First-principles data

With HSE06-D3(BJ)//r2SCAN+rVV10 with a CCSD(T) cluster correction, we obtain for the etch step (*O)SiF3 + Cl2(g) → *OCl + SiClF3(g) (Cl2 breaking the last Si-O back bond; once the site has reacted with 2 HF) on a-SiO2 surface with OH coverage of 4.1 nm⁻² (four-coordinate Si site, Si-F = 1.56/1.57/1.57 Å and Si-O = 1.60 Å in the initial state, 1.60 Å bond dissociates, 1.45 nm² periodic cell) (remark: not checked against measurements; one patch of a glass that a learned potential made; one site of one small amorphous model; the surface is metastable, as it has a lower form) an adsorption energy before reaction (negative if bound) of -0.25 eV, a reaction energy (from the separated reactants to the separated products) of 1.59 eV, a reaction energy (from the separated reactants to the adsorbed products, before desorption) of 1.39 eV and a desorption energy of the gaseous product of 0.20 eV.